- K2CoO3 (Cmcm): r2SCAN+U+rVV10 magnetization M 0.00 μ_B/atom
- K2TcCl6 (Fm-3m): r2SCAN+rVV10 magnetization M 0.00 μ_B/atom
- smithsonite (zinc carbonate) (R$\bar{3}$c): r2SCAN+U magnetization M 0.00 μ_B/atom
- NaMg4BN4 (R-3m): r2SCAN meta-GGA magnetization M 0.00 μ_B/atom
- Fr₂NaSbCl₆ (P6₃mc): HSEsol magnetization M 0.00 μ_B/atom
- LLF (LiLuF$_4$) (P4/nbm): r2SCAN meta-GGA magnetization M 0.00 μ_B/atom
- hilgardite-1A (Ca$_2$B$_5$O$_9$Cl·H$_2$O): r2SCAN meta-GGA magnetization M 0.00 μ_B/atom
- LiMgGaH$_6$ (C2): r2SCAN meta-GGA magnetization M 0.00 μ_B/atom
- Y$_8$Ge$_3$I$_8$ (R$\bar{3}$m): DFT (PBE) magnetization M 0.00 μ_B/atom
- PrMg$_5$Pt$_2$ (Immm): DFT (PBEsol) (remark: 4f moments left out) magnetization M 0.00 μ_B/atom
- NaCl-type radium oxide: r2SCAN+rVV10 magnetization M 0.00 μ_B/atom
- LuAu2Zn (Fm-3m): r2SCAN meta-GGA magnetization M 0.00 μ_B/atom
- Rb$_2$BeTiO$_4$ (C222$_1$): r2SCAN meta-GGA magnetization M 0.00 μ_B/atom
- CsMgVF$_6$ (Imma): r2SCAN+U magnetization M 0.00 μ_B/atom
- CaY3Mn4Si4 (P4mm): r2SCAN meta-GGA magnetization M 0.00 μ_B/atom
- ZnBe$_3$Se$_4$ (I$\bar{4}$2m): r2SCAN+rVV10 magnetization M 0.00 μ_B/atom